Computed values

Task: estimate the rev-vdW-DF2 on r2SCAN+rVV10 geometries result for a single In adatom on freestanding graphene with one C vacancy, lattice expanded 6% in both in-plane directions (remark: the same calculation in r2SCAN+rVV10 missed its lab check).
Answer: energy relative to an adatom on the pristine sheet at its deepest site -2.28 eV and transition-state energy for passing through the sheet, relative to an adatom on the pristine sheet -1.74 eV

Q: What does rev-vdW-DF2 on r2SCAN+rVV10 geometries give for single Al atom on free-standing ML 1T-ZrS2 with a top-bottom S vacancy pair at the shortest possible separation (remark: the same calculation in r2SCAN+rVV10 missed its lab check; the empty opening is metastable)?
A: The energy relative to an adatom on the pristine sheet at its deepest site is 0.00 eV and the transition-state energy for passing through the sheet, relative to an adatom on the pristine sheet is 0.84 eV.

Task: estimate the rev-vdW-DF2 on r2SCAN+rVV10 geometries result for one Ca atom on a free-standing trigonal-prismatic (1H) MoSe2 monolayer missing one Se atom from its upper face (remark: the same calculation in r2SCAN+rVV10 missed its lab check).
Answer: energy relative to an adatom on the pristine sheet at its deepest site -2.34 eV and transition-state energy for passing through the sheet, relative to an adatom on the pristine sheet 3.06 eV

Q: What does r2SCAN+rVV10 give for one Cr atom on free-standing graphene with a single C vacancy, at 2% biaxial tension (remark: this method missed its lab check)?
A: The energy relative to an adatom on the pristine sheet at its deepest site is -5.96 eV and the transition-state energy for passing through the sheet, relative to an adatom on the pristine sheet is -3.33 eV.